PET-OMAD-S (machine-learned potential) gives ZnHf2N (space group R-3m, #166) a bulk modulus of 147 GPa. MACE-MPA-0 (machine-learned potential) predicts that VWNi8 (space group Pmmn) (2 + 2 superlattice) has a bulk modulus of 208 GPa. PET-OMat-S (machine-learned potential) predicts that NiCuAg2 (space group Cmmm, #65) ((1,1) superlattice) has a bulk modulus of 121 GPa. SevenNet-l3i5 (machine-learned potential) predicts that NiCuNb (space group Pma2, #28) ((2,2) superlattice) has a bulk modulus of 163 GPa. PET-OMAD-S (machine-learned potential) gives Ru2Nb5Ta5 (space group P2/c, #13) ((2,2) superlattice) a bulk modulus of 188 GPa. PET-MAD-S 1.6 (machine-learned potential) gives NbTaSc2N4 (space group R3m, #160) ((1,1) superlattice) a bulk modulus of 255 GPa. SevenNet-0 (machine-learned potential) predicts that Eu2Ca2As2O (space group I4/mmm, #139) ((1,1) superlattice) has a bulk modulus of 52 GPa. PET-OMat-S (machine-learned potential) predicts that W2MnMgO8 (space group P-1, #2) ((2,2) superlattice) (remark: not the ground state) has a bulk modulus of 129 GPa. EAM (force field) gives Fe3CoPd2 (space group P2/m) a bulk modulus of 163 GPa. r²SCAN+rVV10 gives Co2Ir4FeMn (space group Pmmm, #47) ((1,1) superlattice) (remark: doubtful) a bulk modulus of 123 GPa. MACE-MPA-0+D3(BJ) (machine-learned potential) predicts that Ge2InGaBi2Se2 (space group P3m1, #156) ((1,1) superlattice) has a bulk modulus of 32 GPa. SevenNet-0 (machine-learned potential) predicts that RuNiBaGe2 (space group I-4m2, #119) (remark: doubtful: it relaxed to a cell whose proportions differ from the given one's by over 8%) has a bulk modulus of 58 GPa. PET-OMat-S (machine-learned potential) predicts that Mg2Hg4S4TeSe (space group Cm) has a bulk modulus of 45 GPa. PET-OMat-S (machine-learned potential) predicts that Rh3Ir3Gd2C2 (space group R-3m, #166) ((1,1) superlattice) has a bulk modulus of 209 GPa. PET-OMat-S (machine-learned potential) gives Nb6GeSb (space group P-4m2, #115) ((2,2) superlattice) a bulk modulus of 160 GPa. PET-OMat-S (machine-learned potential) gives BiIn2Cd2SbSe2 (space group Pm, #6) ((1,1) superlattice) a bulk modulus of 36 GPa.